GGA-PBE run on tetragonal Zr2CN (space group P4/mmm, #123) finished: DOS within ~0.4 eV of EF = 0.243 states/eV per atom
GGA-PBEsol run on rhombohedral Sn2CGe (space group R3m, #160), neutral Sn vacancy defect (Vac_Sn) (3-fold site), relative to the pure elements, supercell of 28 atoms (remark: doubtful: it includes the strain energy of another functional's geometry) finished: formation energy E_f = 2.4 eV